Simulation summary

CoNi [Pm-3m] by WC (remark: doubtful: it includes the strain energy of another functional's geometry) => relative total energy (P4/mmm phase taken as zero) 168.3 meV atom⁻¹
PoCl2 [P4/mmm], started as Pmmm by RPA@r2SCAN => relative total energy (P4/mmm phase taken as zero) 0.72 meV atom⁻¹
orthorhombic Y2ZnIn [Amm2, orthorhombic] by AM05 (remark: doubtful: it includes the strain energy of another functional's geometry) => relative total energy (P4/mmm phase taken as zero) 68.15 meV atom⁻¹
hexagonal LaSb [P63/mmc, hexagonal] by RPA@r2SCAN (remark: doubtful: it includes the strain energy of another functional's geometry) => relative total energy (P4/mmm phase taken as zero) -174.3 meV atom⁻¹
tetragonal Au2CdZn [I4/mmm, tetragonal] by SCAN (remark: doubtful: it includes the strain energy of another functional's geometry) => relative total energy (P4/mmm phase taken as zero) 51.37 meV atom⁻¹
tetragonal Pb2HfNbO6 [I4mm, tetragonal] by LDA (remark: doubtful: it includes the strain energy of another functional's geometry) => relative total energy (P4/mmm phase taken as zero) 1.59 meV atom⁻¹
Au2CoSn [Fm-3m] by HSEsol (remark: not the ground state; doubtful: it includes the strain energy of another functional's geometry) => relative total energy (P4/mmm phase taken as zero) -56.75 meV atom⁻¹
rhombohedral VPd2Au [R-3m, rhombohedral] by LDA (remark: doubtful: it includes the strain energy of another functional's geometry) => relative total energy (P4/mmm phase taken as zero) 69.81 meV atom⁻¹
cubic V6MoFe [Pm-3, cubic] by LAK (remark: doubtful: it includes the strain energy of another functional's geometry) => relative total energy (P4/mmm phase taken as zero) 78.13 meV atom⁻¹
tetragonal Zr2HgAl [I4/mmm, tetragonal] by RPA@r2SCAN => relative total energy (P4/mmm phase taken as zero) 33.48 meV atom⁻¹
orthorhombic MgY2Ag [Amm2, orthorhombic] by HSE06 (remark: doubtful: it includes the strain energy of another functional's geometry) => relative total energy (P4/mmm phase taken as zero) 113.2 meV atom⁻¹
cubic Ba2FeNbO6 [Fm-3m, cubic] by LDA (remark: doubtful: it includes the strain energy of another functional's geometry) => relative total energy (P4/mmm phase taken as zero) -1.82 meV atom⁻¹
ThPb [Pm-3m] by WC (remark: doubtful: it includes the strain energy of another functional's geometry) => relative total energy (P4/mmm phase taken as zero) 101.6 meV atom⁻¹
rhombohedral AgRu [R-3m, rhombohedral] by PET-OMat-S (machine-learned potential) => relative total energy (P4/mmm phase taken as zero) -110.3 meV atom⁻¹